When tetragonal BaPtAgBi2 (space group P4/nmm) is calculated with r2SCAN+rVV10, the minimum Pt–Bi interatomic distance is 2.73 Å, the minimum Ag–Bi interatomic distance is 2.93 Å and the minimum Ba–Bi interatomic distance is 3.69 Å.
We ran r2SCAN+rVV10 on rhombohedral TlPu3Br8 (space group R-3m) and found that its minimum Pu–Br interatomic distance is 2.95 Å and its minimum Tl–Br interatomic distance is 3.28 Å.
When MgPd6Cu (space group P4/mmm) is calculated with r2SCAN, the minimum Pd–Cu interatomic distance is 2.71 Å, the d_NN(Pd–Pd) is 2.71 Å and the minimum Mg–Pd interatomic distance is 2.75 Å.
When Mg5Sn6 (space group Immm) is calculated with r2SCAN, the minimum Mg–Sn interatomic distance is 3.01 Å and the d_NN(Sn–Sn) is 3.12 Å.
When orthorhombic DyAsO (space group Imm2) is calculated with r2SCAN, the minimum Dy–O interatomic distance is 2.25 Å and the d_NN(As–As) is 2.57 Å.
We ran r2SCAN on tetragonal Ti5Ni4Ir (space group P4/mmm) and found that its minimum Ti–Ni interatomic distance is 2.50 Å and its minimum Ti–Ir interatomic distance is 2.68 Å.
We ran r2SCAN on tetragonal WMnAl2 (space group P4mm) and found that its minimum Mn–Al interatomic distance is 2.51 Å, its minimum W–Mn interatomic distance is 2.57 Å and its minimum W–Al interatomic distance is 2.67 Å.
We ran r2SCAN on tetragonal LaYAg2 (space group P4/mmm) and found that its minimum La–Ag interatomic distance is 3.22 Å and its minimum Y–Ag interatomic distance is 3.22 Å.